Computed values

According to DFT (r2SCAN), C on O's site next to Zr on Hf's site in monoclinic HfO2 (P21/c) (charge -2, on the O site with 4 Hf at 2.14 to 2.25 Å) has a partial charge q from Bader analysis of one O atom 3.2 Å away from the defect center, the lower in signed value of 2 types there of -1.35 e, a partial charge q from Bader analysis of one O atom 3.2 Å away from the defect center, the higher in signed value of 2 types there of -1.29 e, a net atomic charge from Bader analysis for one O atom 3.4 Å from the center of the defect of -1.35 e, a net atomic charge from Bader analysis for one O atom 3.5 Å from the center of the defect of -1.30 e, a net atomic charge from Bader analysis for one Hf atom 3.8 Å from the center of the defect of 2.63 e and a net atomic charge from Bader analysis for one O atom 3.9 Å from the center of the defect of -1.29 e.
At the r²SCAN on r²SCAN+rVV10 geometries level, a surface O atom (bonded to Si, and to Zr of the adsorbate; 0.4 Å below the adsorbate-free surface's top heavy atom) beside reacted Zr(NEtMe)4 (turned into C12H34N4Zr (with H2 from the slab, on O)) on amorphous SiO2 with 4.1 OH per nm² (coverage 0.69 per nm²) (remark: one small patch, and a learned potential made the glass; the surface is metastable, as it has a lower form; other products may be lower) shows an O Bader charge (ground state) of -1.48 e and a Bader charge of O with the core hole (hole charge included) of -0.85 e.